Simulation summary

crystal, space group, system, theory, remark, result
Cl2 Cu2 O1, "Fddd, No. 70", -, SCAN, -, DOS within ~0.4 eV of E_F 0.680 states/eV per atom
Na2 O3 U1(010) slab, "C2/m, No. 12", 5.1 Å thin film, rVV10+U, -, maximum local spin moment 1.229 Bohr magnetons
F11 Na1 V1 Zr2, "C2/m, No. 12", "Mo_V, 1 of 4 replaced", HSE12, -, calculated width of the largest electronic gap close to E_F 1.637 eV; calculated energy gap between occupied and unoccupied states 1.637 eV; M_tot per cell 11 Bohr magnetons; maximum local spin moment 2.472 Bohr magnetons
Cl6 Cr1 Na1 Tl2(10-10) slab, "P-3m1, No. 164", 6.0 Å thin film, r2SCAN+SOC, -, maximum local spin moment 2.947 Bohr magnetons; largest magnitude of the atomic orbital moment μ_L 0.019 Bohr magnetons
Cu1 Pd1 Te4, "P2/m, No. 10", "P_Te (next to 1 Cu and 2 Pd), 1 of 32 replaced", hybrid DFT (HSE06), -, substitution energy E_sub 0.58 eV
Cd2 Hg1 Mg1 Te4, "P3m1, No. 156", "neutral V_Te (next to 1 Hg and 3 Mg), cell size N_atoms = 32", N12, -, calculated width of the largest electronic gap close to E_F 0.672 eV; calculated energy gap between occupied and unoccupied states 0.672 eV
Ag1 Cs1 Mg1 S2, "Cmme, No. 67", "neutral V_Mg, cell size N_atoms = 30", DFT (PBEsol), "doubtful: the moment doesn't fit the electron count, so bands are partly filled on this k-mesh", calculated width of the largest electronic gap close to E_F 2.375 eV; calculated energy gap between occupied and unoccupied states 0.000 eV
Al1 Hf1 Ni1, "P-62m, No. 189", "neutral V_Hf, vs. pure elements, 27 atoms/cell", DFT (r2SCAN), -, formation energy 3.54 eV